Computed values

bare tetragonal SrTiO3(001), SrO-ended, ordered monolayer of C6H6O (R-OH → RO* + H*, R = phenyl, H* on a surface anion) by rev-vdW-DF2 (remark: not checked against measurements; a small difference, which magnifies errors) -> ΔE per added molecule (2.20 → 3.30 molecules/nm², ΔE < 0 favorable) -1.5 eV, ΔE per added molecule (3.30 → 4.95 molecules/nm², ΔE < 0 favorable) -1.2 eV
Au(111) (clean surface), ordered monolayer of the carboxylic acid C7H6O2 (R-COOH → RCOO* + ½ H2, R = phenyl) by optB88-vdW on rev-vdW-DF2 geometries (remark: not checked against measurements; without the herringbone reconstruction; a small difference, which magnifies errors) -> ΔE per added molecule (3.43 → 3.92 molecules/nm², ΔE < 0 favorable) -1.0 eV, ΔE per added molecule (3.92 → 4.58 molecules/nm², ΔE < 0 favorable) -1.2 eV